Calculated properties

Task: estimate the r2SCAN result for Li2BeCl4 (Pnma).
Answer: formation enthalpy -1.90 eV/atom
In the lab, Li2BeCl4 (phase not stated) shows a formation enthalpy of -1320 kJ/mol (298 K).

Q: What does r2SCAN give for Li8Cr3Si6F6 (I4/mmm)?
A: The volume per atom is 10.4 Å3/atom.

Q: What does r2SCAN+rVV10 give for In4TeSe2 (Pnnm)?
A: The B0 is 30 GPa.

Task: estimate the r2SCAN+D4 result for PbBi3 (R-3m).
Answer: volume per atom 34.1 Å3/atom

Task: estimate the r2SCAN result for Zr6TaSbO17 (Ima2) (temperature: 300).
Answer: Γ_4ph/Γ_total of heat-carrying phonons at 300 K (r2SCAN, BTE) 5.5 % and phonon mean free path at 50% cumulative lattice thermal conductivity at 300 K (BTE, r2SCAN) 24.7 nm

Task: estimate the r2SCAN result for Ba2MgO3 (C2/c).
Answer: calculated min. direct gap 4.11 eV

Task: estimate the r2SCAN+rVV10, without spin-orbit coupling, at 300 K result for PbSn3O8 (Immm).
Answer: electron density-of-states effective mass 0.18 m0 and valence-band DOS effective mass 1.56 m0

Q: What does PBEsol give for ZrRhAs (F-43m)?
A: The calculated density is 8.14 g cm⁻³ and the energy above the convex hull of competing phases is 99 meV/atom.

Q: What does r2SCANh give for Pb4La4Ti7O24 (P1)?
A: The total magnetic moment per atom is 0.00 μ_B/atom.

Task: estimate the derived from AMSET without the carriers' screening of phonons (r2SCAN's bands fitted to HSE06's, with spin-orbit coupling), and from the phonons' Boltzmann equation (r2SCAN) result for full-Heusler Fe2TiSi (temperature: 300).
Answer: maximum p-type thermoelectric figure of merit at 900 K (κL scaled from 300 K) 0.22

Q: What does r2SCAN give for the (001) face of BaOsIrB2 (I-4m2)?
A: The surface formation energy is 0.79 J m⁻².

Task: estimate the r2SCAN result for the (0001) face of Co4Al2O9 (P-3c1) (spin-unpolarized).
Answer: surface formation energy 2.25 J m⁻²

Q: What does r2SCAN give for the (113) surface of SrPd2Al2 (P4/nmm)?
A: The surface formation energy is 1.09 J m⁻².

Task: estimate the AMSET without the carriers' screening of phonons (r2SCAN's bands fitted to HSE06's, with spin-orbit coupling) result for LiTl2ZnScTe4 (R3m) (temperature: 600, bands: hse06, carriers: holes, doping: 19).
Answer: μp at 600 K from AMSET 42 cm²/Vs, μh (AMSET, 600 K, second-best axis) 31 cm²/Vs, ratio of POP to total scattering rate for holes in the pristine crystal at T = 600 K 97 %, Fröhlich scattering rate for holes in the pristine material at 600 K 165.5 per ps, AMSET-calculated mobility at 600 K for a hole concentration of 10¹⁹ cm⁻³ 39 cm²/Vs and AMSET electrical conductivity at 600 K for a hole concentration of 10¹⁹ cm⁻³ 62 S/cm

Q: What does Boltzmann equation in the hybrid HSE06 give for wurtzite MgS (P63mc) (temperature: 300)?
A: The Tr(κph)/3 at 300 K at the HSE06 level is 39.3 W/(m·K), the smallest eigenvalue of κ_lat (HSE06, phonon BTE, T = 300 K) is 38.68 W/(m·K), the ratio of maximum to minimum directional lattice thermal conductivity at 300 K from the Boltzmann transport equation with HSE06 is 1.05, the phonon ⟨Γ/ω⟩ at 300 K (HSE06, BTE) is 0.65 % and the off-diagonal fraction κOD/κL at 300 K from phonon Boltzmann transport at the HSE06 level is 0.19 %.

Q: What does r2SCAN give for Cs2LiCu5Se6 (Pmn21)?
A: The shear modulus of elasticity is 16 GPa and the tensile modulus is 44 GPa.